Calculated properties

tetragonal BaMg$_{2}$AuAg [I4mm], (100) surface plane, 6.7 Å thick film
functional: mBEEF
vacuum work function: 3.36 eV

La2Cu4GeSbP2 [I212121]
functional: DFT-HSE06
calculated bandgap energy: 0.00 eV

monoclinic Pd$_{2}$Au$_{3}$Sn$_{2}$ [C2/m], (100) surface plane, 9.2 Å thick film
functional: DFT (LDA)
remark: doubtful
electronic density of states near the Fermi level (within about 0.2 eV): 0.288 states/eV per atom

triclinic Mg$_{2}$MnI$_{3}$Br$_{3}$ [P1]
functional: PBEsol+DMFT
max. long-lived d moment (PM state): 4.870 μB
max. d-shell μ$_{inst}$: 4.882 μB

hexagonal V$_{5}$BGe$_{3}$ [P6$_{3}$/mcm], B-site Al, 1 out of 4
functional: DFT-r2SCAN
cell length a: 7.342 angstrom
cell length c: 4.957 angstrom
average of the 6 shortest interatomic distances from the doping site: 2.393 angstrom
volume change per atom: 2.161 %

orthorhombic Pd$_{5}$AuAg$_{2}$ [Pbam], neutral Au-on-Pd antisite defect (site 1 of 3), 32-atom cell, μ$_{i}$ = μ$_{i}$(pure element)
functional: DFT-PBEsol
ΔE$_{f}$: -0.11 eV

tetragonal VSiTe [P4/nmm], 2D sheet, 1-layer-thick film
functional: rMS-RPBEl
remark: doubtful: it includes the strain energy of another functional's geometry
E$_{f}$: -0.33 eV atom⁻¹

CsCrSe2 [R-3m], (11-20) surface, 5.8 Å film
functional: HISS
remark: doubtful: it includes the strain energy of another functional's geometry
surface energy per unit area: 0.43 J m⁻²